Simulation summary

Calculations on an ultrathin sheet of GeSb<sub>2</sub>Se<sub>2</sub>Te<sub>2</sub> [R3m, no. 160] (1 layer) with DFT-LDA (remark: doubtful) yield an ionisation energy of 5.28 eV.
With DFT-LDA, we obtain for GePb<sub>3</sub>C<sub>3</sub>Sn [Pmm2, no. 25] a D(E) averaged from about 0.4 eV below to about 0.4 eV above E<sub>F</sub> of 0.134 states/eV per atom.
Calculations on hafnium on the zirconium site (Hf<sub>Zr</sub>) in Zr<sub>2</sub>CN [R-3m, no. 166] (25% Hf) with GGA-PBE yield a D(E) averaged from about 0.4 eV below to about 0.4 eV above E<sub>F</sub> of 0.248 states/eV per atom.
With r2SCAN meta-GGA, we obtain for a S atom occupying a Br lattice site (SBr) in RbSn2AsBr2 [P-6m2] (sublattice concentration 1/8) (remark: doubtful) an energy of substitution of 0.83 eV.